Calculated properties

When pyrochlore Hf₂Sm₂O₇ is calculated with DFT-r2SCAN, the ΔHf is -3.83 eV per atom.